{"compound": "Pb15TiO17", "space_group": "#25", "method": "r2SCAN+rVV10", "ΔEf [eV atom⁻¹]": -1.47}
{"compound": "BiSbTe3", "space_group": "#160", "method": "r2SCAN+rVV10", "ΔEf [eV atom⁻¹]": -0.20}
{"compound": "Cu2HgGe0.133Sn0.867S4", "space_group": "I-42m", "system": "random alloy", "method": "DFT-r2SCAN", "ΔEf [eV atom⁻¹]": -0.38}
{"compound": "(TaxRu1−x)2O5 (x = 0.625)", "space_group": "#15", "system": "configurationally random alloy", "method": "DFT-r2SCAN", "ΔEf [eV atom⁻¹]": -2.28}
{"compound": "LiVS2", "space_group": "P-3m1", "method": "DFT-r2SCAN", "ΔEf [eV atom⁻¹]": -1.37}
{"compound": "NbxSc1−xB2 (x = 0.25)", "space_group": "#191", "system": "configurationally random alloy", "method": "DFT-r2SCAN", "ΔEf [eV atom⁻¹]": -0.94}
{"compound": "HgS0.619Te0.381", "space_group": "P3221", "system": "random alloy", "method": "r2SCAN+rVV10", "ΔEf [eV atom⁻¹]": -0.18}
{"compound": "ordered GaSb0.125As0.875", "space_group": "#216", "method": "DFT-r2SCAN", "ΔEf [eV atom⁻¹]": -0.41}
{"compound": "HgxCd1−xTe (x = 0.114)", "space_group": "#216", "system": "configurationally random alloy", "method": "r2SCAN+rVV10", "ΔEf [eV atom⁻¹]": -0.47}
{"compound": "Ag2In2Se3S", "space_group": "C2", "method": "r2SCAN+rVV10", "ΔEf [eV atom⁻¹]": -0.51}
{"compound": "V2Te3", "space_group": "#12", "method": "r2SCAN+rVV10", "ΔEf [eV atom⁻¹]": -0.43}
{"compound": "(GaxAl1−x)2O3 (x = 0.104)", "space_group": "#167", "system": "configurationally random alloy", "method": "DFT-r2SCAN", "ΔEf [eV atom⁻¹]": -3.17}
{"compound": "PbSe1−xSx (x = 0.756)", "space_group": "#225", "system": "configurationally random alloy", "method": "r2SCAN+rVV10", "ΔEf [eV atom⁻¹]": -0.67}
{"compound": "Ca2MnNbO6", "space_group": "#14", "method": "DFT-r2SCAN", "ΔEf [eV atom⁻¹]": -2.96}
{"compound": "EuAuIn2", "space_group": "#63", "method": "DFT-r2SCAN", "ΔEf [eV atom⁻¹]": -0.65}
{"compound": "Ba2BiInO6", "space_group": "#225", "method": "DFT-r2SCAN", "ΔEf [eV atom⁻¹]": -2.14}
{"compound": "Ni2Ge0.75Fe0.25O4", "space_group": "#227", "system": "configurationally random alloy", "method": "r2SCAN+U", "ΔEf [eV atom⁻¹]": -1.52}
{"compound": "PaOBr2", "space_group": "#160", "method": "r2SCAN+rVV10", "ΔEf [eV atom⁻¹]": -2.56}
{"compound": "Sb8Te9", "space_group": "R-3m", "method": "r2SCAN+rVV10", "ΔEf [eV atom⁻¹]": -0.12}
{"compound": "Cs2ThBr8", "space_group": "#12", "method": "r2SCAN+rVV10", "ΔEf [eV atom⁻¹]": -1.62}
{"compound": "Y5Fe2Te2", "space_group": "Cmcm", "method": "r2SCAN+rVV10", "ΔEf [eV atom⁻¹]": -0.70}
{"compound": "LuNb0.5Ta0.5O4", "space_group": "C2/c", "system": "random alloy", "method": "DFT-r2SCAN", "ΔEf [eV atom⁻¹]": -3.47}
{"compound": "AgCuHgSiS4", "space_group": "#82", "method": "DFT-r2SCAN", "ΔEf [eV atom⁻¹]": -0.45}
{"compound": "TiSe5", "space_group": "#63", "method": "r2SCAN+rVV10", "ΔEf [eV atom⁻¹]": -0.65}
{"compound": "LuVxFe1−xO3 (x = 0.5)", "space_group": "#62", "system": "configurationally random alloy", "method": "r2SCAN+U", "ΔEf [eV atom⁻¹]": -3.04}
{"compound": "Bi(HSeO3)(SeO3)", "space_group": "#9", "method": "r2SCAN+rVV10", "ΔEf [eV atom⁻¹]": -1.04}
{"compound": "FeTa3S6", "space_group": "#182", "method": "DFT-r2SCAN", "ΔEf [eV atom⁻¹]": -1.16}
{"compound": "NiNb3S6", "space_group": "#182", "method": "DFT-r2SCAN", "ΔEf [eV atom⁻¹]": -1.19}
{"compound": "In1.5Dy0.5O3", "space_group": "Ia-3", "system": "random alloy", "method": "DFT-r2SCAN", "ΔEf [eV atom⁻¹]": -2.34}
{"compound": "Cu2ZnGeS3Se", "space_group": "#121", "system": "configurationally random alloy", "method": "DFT-r2SCAN", "ΔEf [eV atom⁻¹]": -0.52}
{"compound": "NiTi3S6", "space_group": "#148", "method": "DFT-r2SCAN", "ΔEf [eV atom⁻¹]": -1.40}
{"compound": "Ba5Mg2", "space_group": "#72", "method": "DFT-r2SCAN", "ΔEf [eV atom⁻¹]": -0.01}